First-principles data

Q: What does r2SCAN+rVV10 give for C3H4CdIN3S (P21/c)?
A: The m*_DOS (electrons) is 4.7 m0, the effective density of states for electrons at T = 300 K is 2.6e+20 cm⁻³, the energy distance from the lowest conduction band to the next is 0.00 eV, the m_h* is 3.6 m0, the m_h* (DOS) is 4.7 m0 and the VB effective density of states at 300 K is 2.5e+20 cm⁻³.